crystal, system, method, remark, integrated spin density summed over all N sites [electrons], integrated spin density summed over all Si sites [electrons], integrated spin density summed over all Ti sites [electrons]
beta-Si₃N₄, "nitrogen vacancy neighboring titanium incorporated on the silicon sublattice, charge -3, spin 1, on the N site with 3 Si at a mean 1.74 Å, about Cs symmetry", DFT-HSE06, the ground state is unsure, 0.32, 0.39, 1.30